DFT results

Calculations on As replacing Ga at the As-core 60-degree full dislocation in GaAs (gallium monoarsenide) (F-43m, No. 216) (Burgers vector 1/2⟨110⟩, line along ⟨110⟩, glide plane (111), core structure: glide set, with a 5/7 ring and a single period, one defect per 16.0 Å of line) with r²SCAN (remark: not checked against measurements) yield a transition level above the bulk valence band (+2/0, at the core) of 0.34 eV, a transition level above the bulk valence band (+2/+1, in the bulk) of 0.22 eV and a transition level above the bulk valence band (+1/0, in the bulk) of 0.61 eV.
Calculations on Nb substituting for Si at the 90° Si-core basal Shockley partial in SiC (carborundum) (P6<sub>3</sub>mc, No. 186) (4H polytype, Burgers vector 1/3⟨1-100⟩, line along ⟨11-20⟩, glide plane (0001), core structure: glide set, with the double-period reconstruction, one defect per 12.3 Å of line) with r²SCAN (remark: not checked against measurements) yield a transition level above the bulk valence band (+1/0, at the core) of 1.30 eV, a transition level above the bulk valence band (0/-1, at the core) of 2.26 eV, a transition level above the bulk valence band (+1/0, in the bulk) of 1.78 eV and a transition level above the bulk valence band (0/-1, in the bulk) of 2.43 eV.
With r²SCAN, we obtain for Au substituting for Al at the Sb core of a 90° Shockley partial in AlSb (aluminium antimonide) (F-43m, No. 216) (Burgers vector 1/6⟨112⟩, line along ⟨110⟩, glide plane (111), core structure: glide set, with the double-period reconstruction, one defect per 17.5 Å of line) (remark: not checked against measurements) a transition level above the bulk valence band (+1/0, in the bulk) of 0.03 eV, a transition level above the bulk valence band (0/-1, in the bulk) of 0.32 eV and a transition level above the bulk valence band (-1/-2, in the bulk) of 0.65 eV.
Calculations on interstitial Zn at the P core of the 30° Shockley partial in GaP (F-43m) (Burgers vector 1/6⟨112⟩, line along ⟨110⟩, glide plane (111), core structure: glide set, with its core atoms paired along the line, one defect per 15.4 Å of line) with r²SCAN (remark: not checked against measurements) yield a transition level above the bulk valence band (+2/0, in the bulk) of 0.95 eV.
Calculations on Ga-site Co at a c-type TSD in GaN (gallium mononitride) (P6<sub>3</sub>mc, No. 186) (Burgers vector b = [0001], ξ ∥ [0001], most stable core structure found, defect spacing of 10.4 Å along the dislocation line) with r²SCAN (remark: not checked against measurements) yield a transition level above the bulk valence band (+1/0, at the core) of 1.43 eV, a transition level above the bulk valence band (0/-1, at the core) of 2.18 eV, a transition level above the bulk valence band (+1/0, in the bulk) of 0.14 eV and a transition level above the bulk valence band (0/-1, in the bulk) of 1.27 eV.
Calculations on Mg_i at the core of the undissociated screw dislocation in BN (boron nitride) (F-43m, No. 216) (b = 1/2⟨110⟩, u = ⟨110⟩, minimum-energy core found, linear defect density of one per 10.2 Å) with r²SCAN (remark: not checked against measurements) yield a transition level above the bulk valence band (+1/0, at the core) of 1.84 eV, a transition level above the bulk valence band (0/-1, at the core) of 3.15 eV, a transition level above the bulk valence band (-1/-2, at the core) of 3.38 eV, a transition level above the bulk valence band (+2/0, in the bulk) of 2.38 eV and a transition level above the bulk valence band (0/-2, in the bulk) of 4.20 eV.
Calculations on Cu_Al substitutional defect at a 90° Shockley partial with Al core in AlAs (aluminium arsenide) (F-43m, No. 216) (Burgers vector 1/6⟨112⟩, line along ⟨110⟩, glide plane (111), core structure: glide set, with the double-period reconstruction, one defect per 16.1 Å of line) with r²SCAN (remark: not checked against measurements) yield a transition level above the bulk valence band (+1/0, in the bulk) of 0.06 eV, a transition level above the bulk valence band (0/-1, in the bulk) of 0.41 eV and a transition level above the bulk valence band (-1/-2, in the bulk) of 0.95 eV.
Calculations on Pt dopant on the Ge lattice site at the Shockley partial with 30° between its line and Burgers vector in Ge (germanium) (Fd-3m, No. 227) (Burgers vector 1/6⟨112⟩, line along ⟨110⟩, glide plane (111), core structure: glide set, with its core atoms paired along the line, one defect per 16.1 Å of line) with HSE06 on r²SCAN geometries (remark: not checked against measurements; an electronic state is unsure) yield a transition level above the bulk valence band (-1/-2, in the bulk) of 0.67 eV.
With r²SCAN, we obtain for Si-site Se at a full 60° dislocation in Si (elemental silicon) (Fd-3m, No. 227) (Burgers vector 1/2⟨110⟩, line along ⟨110⟩, glide plane (111), core structure: glide set, with a 5/7 ring and its core atoms paired along the line, one defect per 15.4 Å of line) (remark: not checked against measurements) a transition level above the bulk valence band (+2/+1, in the bulk) of 0.23 eV and a transition level above the bulk valence band (+1/0, in the bulk) of 0.58 eV.
Calculations on the In vacancy at the P core of the 30° Shockley partial in InP (F-43m) (Burgers vector 1/6⟨112⟩, line along ⟨110⟩, glide plane (111), core structure: glide set, with its core atoms paired along the line, one defect per 16.7 Å of line) with r²SCAN (remark: not checked against measurements; a neighbour fills the vacancy at the core or in the bulk) yield a transition level above the bulk valence band (+3/+1, in the bulk) of 0.07 eV and a transition level above the bulk valence band (+1/-3, in the bulk) of 0.80 eV.
Calculations on Cl substituting for Te at the Zn core of a 30° Shockley partial in ZnTe (zinc telluride) (F-43m, No. 216) (Burgers vector 1/6⟨112⟩, line along ⟨110⟩, glide plane (111), core structure: glide set, unreconstructed, one defect per 17.3 Å of line) with r²SCAN (remark: not checked against measurements; includes the potential of a charged line, which depends on the cell) yield a transition level above the bulk valence band (+1/-1, at the core) of 0.62 eV.
Calculations on Na substituting for Zn at the Se core of a 30° Shockley partial in ZnSe (zinc monoselenide) (F-43m, No. 216) (Burgers vector 1/6⟨112⟩, line direction ⟨110⟩, glide plane (111), lowest-energy core found, one defect per 16.0 Å of line) with HSE06 on r²SCAN geometries (remark: not checked against measurements; includes the potential of a charged line, which depends on the cell) yield a transition level above the bulk valence band (+1/-1, at the core) of 1.53 eV.